First-principles data

amorphous ternary oxide containing gallium and zinc in a mole ratio of 2 to 1, O atom (neighbours Ga at 1.85 Å (which has 4 O), Ga at 1.87 Å (4 O), Ga at 1.97 Å (5 O)) (the higher in initial-state shift of 2 such), defect-free, quenched sample 3; LAK ΔSCF on r²SCAN geometries (remark: not checked against measurements; a learned potential made the glass); core-level O 1s binding-energy shift (relative to its element's mean in the defect-free film): 0.74 eV
Ge(111) surface with each topmost Ge atom bonded to one H atom, etch step (*Ge)GeCl3 → *GeCl + GeCl2(g) (GeCl2 leaving; once the site has reacted with 2 HCl), 1.25 nm² cell; r²SCAN+rVV10 (remark: so low a frequency is only rough); lower bound on the transition state's imaginary frequency: 59 cm-1
adsorbed MoOCl3 on Mo(110) with preadsorbed Si at 10.7 atoms/nm², 1.12 nm² cell; rev-vdW-DF2 (remark: the surface itself rearranges); net Bader charge on the adsorbate: -2.38 e; work function change on adsorption: 0.42 eV; highest harmonic wavenumber of the adsorbate: 455 cm-1
isolated Pt adatom on Ag(100); r²SCAN+rVV10 (remark: this method missed its lab check on metal adatoms); adsorption energy from the free atom (negative if bound): -4.664 eV
adsorbate-free β-Si3N4(0001), B atom (in B2H5; bonded to 3 H and B, and to N of the surface; B-B 1.85 Å, B-surface N 1.54 Å) of reacted B2H6 (split into B2H5 (on N and Si) and H (on Si)), coverage 0.67 per nm²; r²SCAN+rVV10 (remark: the surface is metastable, as it has a lower form; other products may be lower); shortest bond length B-H: 1.18 Å; longest bond length B-H: 1.31 Å; height above the adsorbate-free surface's top heavy atom: 0.9 Å
TiSi2 (Cmcm), interstitial C, another low site, C next to 3 Si and 2 Ti, 1.77 Å from the nearest ideal Ti site; r2SCAN; shortest C-Si distance: 1.88 Å; shortest C-Ti distance: 2.00 Å
Al(CH3)/Al3Ta(110) (Al-terminated, Al precoverage 17.2 nm⁻²), 1.4 nm² cell; r²SCAN+rVV10//rev-vdW-DF2 (remark: the same calculation in rev-vdW-DF2 missed its lab check on clean surfaces); formation energy (against Al(s), CH4(g) and H2(g)): 0.45 eV; change in adsorption energy from the clean surface (positive if weaker): -0.23 eV
Si3H8 adsorbed on Ru/Si-terminated CsCl-type RuSi(110) precovered with 3.1 PF3 per nm², 0.97 nm² cell; rev-vdW-DF2 (remark: this method missed its lab check on clean surfaces; an adsorbate has partly split; it may split as it lands); adsorption energy (negative if bound): -2.29 eV; change in adsorption energy from the clean surface (positive if weaker): 1.58 eV
amorphous In-Ga-Zn oxide (In:Ga:Zn = 1:2:1), O atom (neighbours Ga at 1.84 Å (which has 4 O), Ga at 1.90 Å (5 O), In at 2.39 Å (5 O)), defect-free, quenched sample 6, 1 eV broadening, energy scale calibrated to ZnO's measured peak; r²SCAN with half a core hole (remark: not checked against measurements; a learned potential made the glass); peak cross-section of the O K-edge absorption (1st of 2 peaks): 1.11 Mb; peak cross-section of the O K-edge absorption (2nd of 2 peaks): 0.50 Mb
amorphous ternary oxide containing gallium and zinc in a mole ratio of 1 to 5, Zn atom (bonded to 5 O at 1.94 to 2.41 Å), defect-free, quenched sample 7; HSE06 on r²SCAN geometries (remark: such values missed their lab check; a learned potential made the glass); quadrupole coupling C_Q of ⁶⁷Zn: 29.5 MHz
m-HfO2, Nb-for-Hf substitution neighboring a vacancy on the O sublattice (Nb(Hf)–V(O)), charge -2, spin 1/2, on the O site with 4 Hf at a mean 2.20 Å, about C1 symmetry, nucleus: Hf with 7 O at 2.04 to 2.28 Å, 3.45 Å from the atom with the most spin; HSE06 (remark: hardly checked against measurements for such a metal; the isotropic part lacks core polarization); principal ¹⁷⁷Hf hyperfine value (smallest in size): 14.3 MHz; principal ¹⁷⁷Hf hyperfine value (middle in size): 15.0 MHz; principal ¹⁷⁷Hf hyperfine value (largest in size): 15.8 MHz
CdTe (F-43m), in compression along [100], other stresses relaxed; r2SCAN; transverse strain (along [010], at 12% compressive strain): 5.1 %; transverse strain (along [010], at 14% compressive strain): 6.0 %; transverse strain (along [010], at 16% compressive strain): 6.9 %; transverse strain (along [010], at 18% compressive strain): 7.8 %; transverse strain (along [010], at 20% compressive strain): 8.6 %; transverse strain (along [010], at 22% compressive strain): 9.5 %
alpha-Al2O3, Pt-for-Al substitution (Pt(Al)), charge -1, spin 1, about C3 symmetry, nucleus: Al with 6 O at 1.84 to 2.01 Å, 2.81 Å from the atom with the most spin, mean of 3 alike; r²SCAN on HSE06 geometries (remark: the isotropic part lacks core polarization); isotropic ²⁷Al hyperfine coupling a: -3.31 MHz; axial ²⁷Al hyperfine coupling b (A∥ = a + 2b): 0.64 MHz
zinc-blende GaAs (F-43m), Mg on Ga's site next to a vacancy of As, charge +1, spin 1/2, about C3v symmetry, nucleus: As with 4 Ga at 2.44 to 2.47 Å, 6.01 Å from the atom with the most spin, mean of 3 alike; DD-PBE0 on HSE06 geometries (remark: this charge is never the stable one; not fully relaxed); net spin on the atom (in its Voronoi cell): 0.008 electrons
reaction Al(CH3CH(CH2)CH3)(hfac)* → Al(CH3CH(CH2)CH3)* + hfac* on Al/Cu-terminated η2-CuAl(001) (axes b < c < a), hfac: hexafluoroacetylacetonate; r²SCAN+rVV10//rev-vdW-DF2 (remark: the same calculation in rev-vdW-DF2 missed its lab check; a lower path, on which other bonds change too, may exist; further bonds break past the saddle); activation barrier from the adsorbed reactant: 2.10 eV
N_O near the interface of the SiO2-capped polar faces of GaN, 6.0 Å into the amorphous SiO2 from interface 2, the N face, (000-1), of GaN against SiO2, at a site bonded to 2 Si; HSE06 (remark: one site in one model; this method missed its lab check); vertical level above valence band of GaN (charge 0 to -1): 3.85 eV; relaxation energy after the vertical transition (charge 0 to -1): 1.01 eV; vertical level above valence band of GaN (charge -1 to 0): 1.56 eV; relaxation energy after the vertical transition (charge -1 to 0): 1.28 eV; mass-weighted displacement ΔQ between the charge states (0/-1): 2.0 amu^½ Å
fluorinated β-Ga2O3(010), θ(F) = 11.6 nm⁻², ligand transfer F* + SiBr(CH3)3 → Br* + SiF(CH3)3, which hands Br to a top Ga atom (originally bonded to 3 F and 2 O), 1.37 nm² cell; r²SCAN+rVV10 (remark: the surface is metastable, as it has a lower form); Br-Ga distance at the transition state (a bond that the reaction forms): 2.41 Å; Si-F distance at the transition state (a bond that the reaction forms): 2.02 Å; Si-Br distance at the transition state (a bond that the reaction breaks): 2.71 Å; F-Ga distance at the transition state (a bond that the reaction breaks): 1.83 Å; lower bound on the transition state's imaginary frequency: 106 cm-1
amorphous In-Ga oxide (In:Ga = 1:2), O atom (bonded to 2 In and 2 Ga; to 2 In and 1 Ga without the defect; 3.80 Å from the defect) at an O vacancy holding two H (charge +2; as one H on metal and a hydroxyl; the missing O was bonded to 3 Ga; nearest metals Ga at 1.8 Å, Ga at 2.3 Å, Ga at 2.7 Å, Ga at 3.0 Å and Ga at 3.0 Å); HSE06 on r²SCAN geometries (remark: such values missed their lab check; a learned potential made the glass); quadrupole coupling C_Q of ¹⁷O: -2.44 MHz
gaseous Fe(C6H6)(C4H6)⁺, doublet, cation of: (benzene)(butadiene)iron; ωB97X-D3(BJ); shortest Fe-C distance (center to ligand): 2.044 Å; longest Fe-C distance (center to ligand): 2.250 Å; C4H6-Fe-C6H6 angle: 164 degrees
a-SiOCN (11 at.% H, Si40O40N18C10H14 supercell), reaction Si-N + CH3OH → Si-OCH3 + H-N of one molecule with one Si-N bond, at one 1.74 Å bond picked as typical, with the attacked Si bonded to 2 O and 2 N, and the leaving N to 3 Si at angles of 107° and 124° to the bond, with the molecule beside it, before it reacts; r²SCAN+rVV10 (remark: the glass is a bond-switching model); distance from the attacked Si to the leaving N: 1.75 Å; distance from the attacked Si to the molecule's O: 5.74 Å; distance from the molecule's O to the transferred H: 0.97 Å; distance from the leaving N to the transferred H: 4.34 Å
reaction of Ti(NH2)2Br2 with NH3 to form Ti(NH2)3Br and HBr in the gas phase; CCSD(T)//ωB97X-D3(BJ) (remark: the same calculation in ωB97M-V missed its lab check on activation energies; the saddle lies below the separated products; its basis overbinds saddles with such heavy atoms, so the barrier is probably too low); activation enthalpy at 298 K (from separated reactants, singlet path): 53.4 kJ/mol
loss of one Cl atom from adsorbed RhCl(PF3)2 to the Rh(211) surface, leaving Rh(PF3)2* and Cl*, at a silicon precoverage of 4.5 atoms per nm², 1.78 nm² cell; harmonic transition-state theory on RPBE//rev-vdW-DF2 (remark: the barrier may be far too high, as the path may not begin at the reactant's lowest pose; the barrier may be far too high, as the top wasn't joined to the reactant; no saddle, as the path falls straight to the products; may be too fast, as any rise to the separated fragments isn't counted); log10 of the reaction probability per collision from the gas (300 °C): 0.0
(0001) face of bare cobalt, ordered monolayer of the phosphonic acid C18H39O3P (R-PO(OH)2 → RPO3* + H2, R = octadecyl), 3.17 molecules per nm², 1 per cell; r²SCAN+rVV10 on rev-vdW-DF2 geometries (remark: not checked against measurements; uncertain by about 0.2 μB); change in the ferromagnetic slab's spin moment on coating: 0.9 μB per molecule
LaF3 surface with (0001) orientation, ligand transfer F* + Al(CH3)3 → CH3* + AlF(CH3)2, which hands CH3 to a top La atom (originally bonded to 9 F; already with 2 CH3 in place of as many F), 1.33 nm² cell; RPBE//r²SCAN+rVV10 (remark: r2SCAN+rVV10 missed its lab check on barriers; a higher saddle may lie on the way; the barrier may be largely the molecule's release from another site); activation barrier (from the adsorbed state): 1.69 eV; transition-state energy (relative to the separated reactants): 1.52 eV; reverse barrier (from the adsorbed products): 0.56 eV